Calculated properties

am-InGaZnO$_{4}$, O atom (bonded to 1 In and 2 Zn; to 1 In and 3 Zn without the defect; 3.70 Å from the defect) at an O vacancy (charge 0; the missing O was bonded to 1 Ga and 2 Zn; nearest metals Zn at 1.6 Å, Ga at 1.7 Å, Zn at 1.8 Å, Zn at 2.7 Å and Zn at 3.3 Å) by LAK on r2SCAN geometries (remark: such values missed their lab check; a learned potential made the glass) → quadrupole coupling C_Q of ¹⁷O 4.45 MHz